{"compound": "gaseous BCl2(NH2)", "system": "name: aminodichloroborane", "method": "G0W0@ωB97X-D3(BJ)//ωB97X-D3(BJ)", "remark": "not checked against measurements", "binding energy of occupied level 10, counted from the highest, with levels of like energy grouped [eV]": 25.3, "binding energy of occupied level 11, counted from the highest, with levels of like energy grouped [eV]": 26.0, "binding energy of occupied level 12, counted from the highest, with levels of like energy grouped [eV]": 28.4}